Formula, System, Theory, Remark, Shortest distance from the molecule's C to the surface's W [Å], Shortest distance from the molecule's Cl to the surface's W [Å], Shortest distance from the molecule's Hf to the surface's W [Å], max. Δd/d_0 of the molecule's Hf-C bonds on adsorption [%], Adsorbate net charge from Bader analysis [e]
bare W(110), "dichlorobis(cyclopentadienyl)hafnium adsorbed, 1.13 nm² cell", r²SCAN+rVV10, the adsorbed molecule has a nearly broken bond, 2.22, 2.51, 3.09, 23, -1.36